Ba3Cu2Pd2(010) surface in C2/m, 10.9 Å film by vdW-DF2 (remark: doubtful: it includes the strain energy of another functional's geometry) => surface energy σ 0.61 J m-2
AgCu4 in I4/mmm, (110) surface, 3.8 Å film by EAM (force field) => surface energy σ 1.24 J m-2
3R-copper gallium oxide(10-10) surface, 4.3 Å film by DFT (r2SCAN) => surface energy σ 2.01 J m-2
Se8Sn2Zr3(110) surface in C2/m, 20.0 Å film by r2SCAN-L (remark: doubtful: it includes the strain energy of another functional's geometry) => surface energy σ 0.35 J m-2